[DFT (PBEsol)] layered LiCoO2, neutral V_O, 28-atom cell: average outward movement of the atoms coordinating the defect site = 0.017 Å, greatest distance moved by any host atom = 0.097 Å
[DFT (PBE)] LiBr in I4/mmm, neutral Li vacancy, under +2% of biaxial strain in the (001) plane, 32-atom cell: average outward movement of the atoms coordinating the defect site = 0.097 Å, greatest distance moved by any host atom = 0.111 Å
[DFT (PBE)] B6As in R-3m, neutral B_As, 28-atom cell: average outward movement of the atoms coordinating the defect site = -0.125 Å, greatest distance moved by any host atom = 0.239 Å
[PBE+D3(BJ)] Sb2Se2Te in R3m, neutral V_Se (6-fold site), 35-atom cell: average outward movement of the atoms coordinating the defect site = -0.141 Å, greatest distance moved by any host atom = 0.340 Å
[DFT (PBEsol)] MgAg in R-3m, neutral V_Ag, 32-atom cell: average outward movement of the atoms coordinating the defect site = -0.010 Å, greatest distance moved by any host atom = 0.072 Å
[DFT (r2SCAN)] IrSb3 in Im-3, neutral V_Ir, 32-atom cell: average outward movement of the atoms coordinating the defect site = -0.063 Å, greatest distance moved by any host atom = 0.085 Å
[r²SCAN+rVV10] TiMo3S4Se4 in Pmm2, neutral Mo vacancy (site 1 of 3), 24-atom cell: average outward movement of the atoms coordinating the defect site = 0.100 Å, greatest distance moved by any host atom = 1.029 Å
[rev-vdW-DF2] WSnS2Se2 in P3m1, neutral V_S (next to 3 W), 24-atom cell: average outward movement of the atoms coordinating the defect site = -0.007 Å, greatest distance moved by any host atom = 0.178 Å
[rev-vdW-DF2] MnNiP2S6 in C2, neutral Mn_P, 30-atom cell: average outward movement of the atoms coordinating the defect site = -0.042 Å, greatest distance moved by any host atom = 0.609 Å
[DFT (PBE)] InGaAl2O6 in Cm, neutral V_O (next to 2 Al, 1 Ga and 1 In), 30-atom cell: average outward movement of the atoms coordinating the defect site = -0.027 Å, greatest distance moved by any host atom = 0.316 Å
[DFT (PBEsol)] HgInAlTe4 in I-4, neutral Al_In, 35-atom cell: average outward movement of the atoms coordinating the defect site = -0.161 Å, greatest distance moved by any host atom = 0.162 Å
[DFT (r2SCAN)] Pb5S2Se3 in C2/m, neutral S vacancy, 30-atom cell: average outward movement of the atoms coordinating the defect site = -0.024 Å, greatest distance moved by any host atom = 0.087 Å
[DFT (PBEsol)] SnSi13 in Cm, neutral V_Si (site 12 of 13), 42-atom cell: average outward movement of the atoms coordinating the defect site = -0.420 Å, greatest distance moved by any host atom = 0.895 Å
[DFT (PBEsol)] Pt2Si3 in P6_3/mmc, neutral Pt_Si (6-fold site), 30-atom cell: average outward movement of the atoms coordinating the defect site = 0.098 Å, greatest distance moved by any host atom = 0.101 Å
[DFT (PBEsol)] Al6SbAs5 in P31m, neutral Al-on-As antisite (site 1 of 2), 36-atom cell: average outward movement of the atoms coordinating the defect site = 0.085 Å, greatest distance moved by any host atom = 0.139 Å
[DFT (PBEsol)] Pb5S4Te in I4/m, neutral Pb vacancy (next to 4 S and 2 Te), 30-atom cell: average outward movement of the atoms coordinating the defect site = 0.028 Å, greatest distance moved by any host atom = 0.365 Å
[DFT (r2SCAN)] ZrSi4GeN8 in I-4, neutral Ge_Si, 28-atom cell: average outward movement of the atoms coordinating the defect site = 0.096 Å, greatest distance moved by any host atom = 0.134 Å
[DFT (PBEsol)] In2Ga3AlN6 in P3m1, neutral N vacancy (site 3 of 6), 48-atom cell: average outward movement of the atoms coordinating the defect site = -0.050 Å, greatest distance moved by any host atom = 0.290 Å
[DFT (r2SCAN)] Ba3HfNb2O9 in P4/mmm, neutral O vacancy (site 4 of 4), 30-atom cell: average outward movement of the atoms coordinating the defect site = 0.026 Å, greatest distance moved by any host atom = 0.026 Å
[DFT (PBEsol)] AuCuAl4 in I422, neutral Al-on-Au antisite, 24-atom cell: average outward movement of the atoms coordinating the defect site = -0.004 Å, greatest distance moved by any host atom = 0.102 Å
[r²SCAN+rVV10] WMo3Se2Te6 in P3m1, neutral Se-on-Te antisite (site 5 of 6), 36-atom cell: average outward movement of the atoms coordinating the defect site = -0.073 Å, greatest distance moved by any host atom = 0.074 Å
[DFT (PBE)] TaSi3C2Ge2 in Pm, neutral V_C (3-fold site), 32-atom cell: average outward movement of the atoms coordinating the defect site = -0.006 Å, greatest distance moved by any host atom = 0.194 Å
[DFT (PBEsol)] HfZr2N3 in P-3m1, neutral V_Hf, 24-atom cell: average outward movement of the atoms coordinating the defect site = 0.107 Å, greatest distance moved by any host atom = 0.107 Å
[DFT (PBE)] SiGeO4 in Cmmm, neutral O vacancy (next to 2 Ge and 1 Si), 24-atom cell: average outward movement of the atoms coordinating the defect site = -0.067 Å, greatest distance moved by any host atom = 0.163 Å